First-principles data

With mBEEF, we obtain for Ga₃P₂As (Immm) a calculated electronic band gap of 0.00 eV. Calculations on Rh₈HfAl₃ (P3m1) with HSE06 hybrid DFT yield a calculated electronic band gap of 0.00 eV. Calculations on Ga₄NPAs₂ (P4̄m2) with WC yield a calculated electronic band gap of 0.00 eV. Calculations on InMgBr₃ (Pnma) with GGA-PBEsol yield a calculated electronic band gap of 1.67 eV. Calculations on C₈H₁₆N₂O₈S₂ (P1̄) (at p = 4.5 GPa) with HSE06+D3 yield a calculated electronic band gap of 4.38 eV. With HSE06+D3, we obtain for C8H4N2Se2 (P21/c) (at 1.5 GPa) a calculated electronic band gap of 3.57 eV. Calculations on PtS2O8 (C2/m) with DFT-LDA yield a calculated electronic band gap of 1.68 eV. Calculations on Sn2ZrSSe5 (P3m1) with rVV10 yield a calculated electronic band gap of 0.36 eV. Calculations on CdSn2ZnO4 (Imm2) (on the lattice of MgSn2ZnO4) with AK13 yield a calculated electronic band gap of 1.60 eV. Calculations on ordered TiSi₀.₅Ge₀.₅O₄ (I4̄m2) (cell parameters taken from Zr₂SiGeO₈) with HSE06 hybrid DFT yield a calculated electronic band gap of 3.74 eV. With WC, we obtain for PdNiSe₂ (Pnnm) a calculated electronic band gap of 0.00 eV. With HSE06 hybrid DFT, we obtain for PbHg5S6 (P3m1) (on the lattice of PbCd5S6) a calculated electronic band gap of 0.82 eV.